First-principles data

Task: estimate the RPBE//r2SCAN+rVV10 result for the etch step (*O)3SiF + HF(g) + HF(g) → (*O)2SiF2 + *OH + HF(g) (HF breaking the Si-O back bond, with a second HF as the proton's relay) on amorphous SiO2 with 1.4 free OH per nm² (at the Si that starts bonded to F at 1.58, O at 1.62, O at 1.64 and O at 1.66 Å, whose 1.66 Å bond breaks, 1.45 nm² cell) (remark: not checked against measurements; a lower adsorbed state, with the proton already passed, may exist; one patch of a glass that a learned potential made; one site of one small amorphous model; the surface is metastable, as it has a lower form).
Answer: E(slab with both reactants co-adsorbed) − E(slab) − ΣE(isolated molecules) -0.50 eV

Task: estimate the LDA on r2SCAN+rVV10 geometries result for the 180° DW on (100) in tetragonal PbTi₀.₅₀₀Zr₀.₅₀₀O₃ (single random configuration of 180 sites) (remark: not checked against measurements; the walls aren't all flat; may not be converged with the cell's length).
Answer: mean barrier for uniform one-step translation of the domain wall without kinks or nuclei 40 mJ/m²

Task: estimate the ωB97M-V//PBE0-D3(BJ) result for the gas-phase reaction MoCpMe(CO)3 + NH3 → MoCp(NH2)(CO)3 + CH4 (remark: not checked against measurements).
Answer: ΔH_298K for the reaction -2.9 kJ/mol, ΔG_rxn at 298 K and 1 bar -1 kJ/mol, ΔG_rxn at 500 K and 1 bar 1 kJ/mol and ΔG_rxn at 700 K and 1 bar 3 kJ/mol

Task: estimate the PBEsol on rescaled r2SCAN geometries result for a free-standing (111) slab, 1.1 nm thick, of cubic metallic rhodium (Fm-3m) (number of atomic layers: 5, T: 300 K, transport axis: [10-1]) (remark: not checked against measurements; functionals differ widely on its moments).
Answer: width-normalised ballistic conductance for a chemical potential shift of -0.2 eV 27.8 G₀/nm, width-normalised ballistic conductance for a chemical potential shift of -0.1 eV 27.0 G₀/nm, width-normalised ballistic conductance for a chemical potential shift of +0.1 eV 25.8 G₀/nm and width-normalised ballistic conductance for a chemical potential shift of +0.2 eV 25.5 G₀/nm

Task: estimate the r2SCAN+rVV10//rev-vdW-DF2 result for the reaction Al(CH3)2* → Al(CH3)* + CH3* on Mo(110) (remark: this method puts whole depositions too far uphill).
Answer: energy of reaction with all species adsorbed separately -0.75 eV

Task: estimate the scalar-relativistic ωB97M-V result for an isolated pair of neutral He and Br atoms (lowest electronic state found, relative to the separate atoms) (remark: not checked against measurements).
Answer: two-body interaction energy at 0.7 Å separation 62.39 eV, two-body interaction energy at 0.8 Å separation 38.71 eV, two-body interaction energy at 0.9 Å separation 25.26 eV, two-body interaction energy at 1 Å separation 17.29 eV, two-body interaction energy at 1.1 Å separation 12.06 eV and two-body interaction energy at 1.2 Å separation 8.500 eV

Q: What does r2SCAN+rVV10 give for a free-standing (100) film of 8 cation layers cut from polar orthorhombic (Pca21) HfO2 (polar axis c, with 2 H2O taken up on each face per 25 Å² cell) (remark: not checked against measurements)?
A: The tensile surface stress along the 5.01 Å in-plane lattice vector (compression negative) is 0.54 N/m, the surface stress τ transverse to the 5.01 Å unit-cell edge (τ > 0 tensile) is -1.26 N/m and the absolute off-diagonal component of the surface stress tensor, with one axis along the 5.01 Å cell edge is 1.34 N/m.

Task: estimate the rev-vdW-DF2//r2SCAN+rVV10 result for the etch step *AlF2 + *F → AlF3(g) (the Al is an adatom, and takes F from the terrace) on F-covered RuAl(110) (9.0 F/nm² on the terrace) (in-plane supercell area: 1.00 nm2) (remark: not checked against measurements; its electronic state is in doubt; other bonds change too; r2SCAN+rVV10's magnetism here may be an artefact).
Answer: net reaction energy after product desorption 0.84 eV, reaction energy with the adsorbed products as the final state -0.64 eV and energy change on desorption of the gaseous product 1.48 eV